We ran a learned potential, Reuss's bound at 300 K, on a structure that the potential relaxed and DFT didn't on LaCo6Ni6B6 (R-3m) and found that its Reuss bulk modulus at 300 K from a machine-learning interatomic potential is 202.6 GPa.

When orthorhombic Pd5Ga3 (Cmmm) is calculated with a learned potential, Reuss's bound at 300 K, on a structure that the potential relaxed and DFT didn't, the Reuss bulk modulus at 300 K from a machine-learning interatomic potential is 161.2 GPa.

When hexagonal NbNi5Ga4 (P63/mmc) is calculated with a learned potential, Reuss's bound at 300 K, on a structure that the potential relaxed and DFT didn't, the Reuss bulk modulus at 300 K from a machine-learning interatomic potential is 162.3 GPa.

We ran a learned potential, Reuss's bound at 300 K, on a structure that the potential relaxed and DFT didn't on hexagonal Zr3V2Sn3B (P63/mcm) and found that its Reuss bulk modulus at 300 K from a machine-learning interatomic potential is 128.7 GPa.